First-principles data

transition-state theory on rev-vdW-DF2//r2SCAN+rVV10 (no better than guessing on published processes) gives the initial uptake of dichlorobis(cyclopentadienyl)hafnium after the inhibitor bis(dimethylamino)dimethylsilane (100 Pa; a layer with a one-molecule gap in each cell wherever it stays) on bare W(110) versus amorphous Si3N4 with surface densities of 4.3 nm⁻² NH2 and 4.3 nm⁻² NH (precursor at 10 Pa) (remark: this method missed its lab check on sticking probabilities; first steps on ideal surfaces, not a film's selectivity; one patch of a glass that a learned potential made; the reference surface relaxed to a lower form; the slab has a lower form; this approach missed its lab check on selectivity; uptake on W(110) may be too high) a log10 of the uptake rate ratio of W(110) to Si3N4 at 150 °C of 8.1.